First-principles data

Within PET-OMat-S (machine-learned potential), Cs₂ZrClBr₅ (I4mm, tetragonal) is found to have an elastic modulus C44 of 4.20 GPa, a Poisson's ratio (Voigt–Reuss–Hill average) of 0.296, a longitudinal sound velocity vl (polycrystalline) of 1.795 km s⁻¹, a vt (polycrystal) of 0.966 km s⁻¹ and a θD from elastic constants of 94.69 K.
Within MACE-MPA-0 (machine-learned potential), Sc₃Ru₂Ga (P4/mmm, tetragonal) is found to have an elastic modulus C44 of 54.97 GPa, a Poisson's ratio (Voigt–Reuss–Hill average) of 0.269, a longitudinal sound velocity vl (polycrystalline) of 5.386 km s⁻¹, a vt (polycrystal) of 3.030 km s⁻¹ and a θD from elastic constants of 388.0 K.
Within MACE-MPA-0 (machine-learned potential), WNi7 (I4/mmm) is found to have an elastic modulus C44 of 124.7 GPa, a Poisson's ratio (Voigt–Reuss–Hill average) of 0.303, a longitudinal sound velocity vl (polycrystalline) of 5.580 km s⁻¹, a vt (polycrystal) of 2.968 km s⁻¹ and a θD from elastic constants of 437.8 K.
Within MACE-MPA-0 (machine-learned potential), CsTaCl₃ (P6₃/mmc, hexagonal) is found to have an elastic modulus C44 of 10.99 GPa, a Poisson's ratio (Voigt–Reuss–Hill average) of 0.279, a longitudinal sound velocity vl (polycrystalline) of 2.465 km s⁻¹, a vt (polycrystal) of 1.365 km s⁻¹ and a θD from elastic constants of 149.4 K.
Fe3GaSn2 (P6/mmm) was studied in MACE-MPA-0 (machine-learned potential) (remark: not the ground state), where its elastic modulus C44 equals 49.91 GPa, its Poisson's ratio (Voigt–Reuss–Hill average) equals 0.277, its longitudinal sound velocity vl (polycrystalline) equals 4.841 km s⁻¹, its vt (polycrystal) equals 2.691 km s⁻¹ and its θD from elastic constants equals 346.9 K.
LuSbO₄ (I4₁/amd, tetragonal) was studied in r2SCAN meta-GGA, where its elastic modulus C44 equals 59.49 GPa, its Poisson's ratio (Voigt–Reuss–Hill average) equals 0.341, its longitudinal sound velocity vl (polycrystalline) equals 5.485 km s⁻¹, its vt (polycrystal) equals 2.696 km s⁻¹ and its θD from elastic constants equals 372.3 K.
Nb₄TiC₅ (R3̄m, rhombohedral) was studied in PET-OMat-S (machine-learned potential), where its elastic modulus C44 equals 185.8 GPa, its Poisson's ratio (Voigt–Reuss–Hill average) equals 0.257, its longitudinal sound velocity vl (polycrystalline) equals 8.330 km s⁻¹, its vt (polycrystal) equals 4.765 km s⁻¹ and its θD from elastic constants equals 704.7 K.
YbSb₂O₄I (P4/mmm, tetragonal) was studied in r2SCAN meta-GGA, where its elastic modulus C44 equals 21.38 GPa, its Poisson's ratio (Voigt–Reuss–Hill average) equals 0.244, its longitudinal sound velocity vl (polycrystalline) equals 3.776 km s⁻¹, its vt (polycrystal) equals 2.196 km s⁻¹ and its θD from elastic constants equals 284.5 K.
Pt₅Cu (P6̄m2, hexagonal) was studied in SevenNet-0 (machine-learned potential), where its elastic modulus C44 equals 35.00 GPa, its Poisson's ratio (Voigt–Reuss–Hill average) equals 0.403, its longitudinal sound velocity vl (polycrystalline) equals 3.921 km s⁻¹, its vt (polycrystal) equals 1.581 km s⁻¹ and its θD from elastic constants equals 215.3 K.
Within PET-OMat-S (machine-learned potential), TaNiCo₂ (P4/mmm, tetragonal) is found to have an elastic modulus C44 of 151.7 GPa, a Poisson's ratio (Voigt–Reuss–Hill average) of 0.278, a longitudinal sound velocity vl (polycrystalline) of 5.534 km s⁻¹, a vt (polycrystal) of 3.070 km s⁻¹ and a θD from elastic constants of 443.3 K.
Within PET-OMAD-S (machine-learned potential), HfZr₂Pt₄Sb₄ (I4̄2m, tetragonal) is found to have an elastic modulus C44 of 49.86 GPa, a Poisson's ratio (Voigt–Reuss–Hill average) of 0.328, a longitudinal sound velocity vl (polycrystalline) of 3.999 km s⁻¹, a vt (polycrystal) of 2.023 km s⁻¹ and a θD from elastic constants of 238.4 K.
Within PET-OMat-S (machine-learned potential), HfTa₃V₄ (P4/mmm, tetragonal) is found to have an elastic modulus C44 of 26.42 GPa, a Poisson's ratio (Voigt–Reuss–Hill average) of 0.404, a longitudinal sound velocity vl (polycrystalline) of 4.096 km s⁻¹, a vt (polycrystal) of 1.643 km s⁻¹ and a θD from elastic constants of 217.8 K.
Nb₂Ga (I4/mmm, tetragonal) (at the lattice parameters of Nb₂Sn) was studied in r2SCAN meta-GGA (remark: doubtful: differences from other cells or methods may come from unequal k-meshes, smearings or other settings), where its elastic modulus C44 equals 41.67 GPa.
Within PET-OMAD-S (machine-learned potential), Li₃AgLu₄Se₈ (P3̄m1, trigonal) is found to have an elastic modulus C44 of 23.05 GPa, a Poisson's ratio (Voigt–Reuss–Hill average) of 0.284, a longitudinal sound velocity vl (polycrystalline) of 3.519 km s⁻¹, a vt (polycrystal) of 1.934 km s⁻¹ and a θD from elastic constants of 230.3 K.
MgAc₂O₄ (I4/mmm, tetragonal) was studied in SevenNet-0 (machine-learned potential), where its elastic modulus C44 equals 58.85 GPa, its Poisson's ratio (Voigt–Reuss–Hill average) equals 0.297, its longitudinal sound velocity vl (polycrystalline) equals 4.868 km s⁻¹, its vt (polycrystal) equals 2.617 km s⁻¹ and its θD from elastic constants equals 352.7 K.
Co₄NiCu (P3m1, trigonal) was studied in PET-OMat-S (machine-learned potential), where its elastic modulus C44 equals 65.18 GPa, its Poisson's ratio (Voigt–Reuss–Hill average) equals 0.297, its longitudinal sound velocity vl (polycrystalline) equals 5.600 km s⁻¹, its vt (polycrystal) equals 3.008 km s⁻¹ and its θD from elastic constants equals 449.9 K.